{"formula": "Hf solute at the Σ7(21-30)[0001] STGB in hcp Ru", "case": "substituting for Ru 2.7 Å from the boundary plane, one solute atom per 0.61 nm²", "xc": "r²SCAN", "remark": "this method missed its lab check", "segregation energy relative to a substitutional site in bulk Ru (negative = favorable segregation) [eV]": -1.06}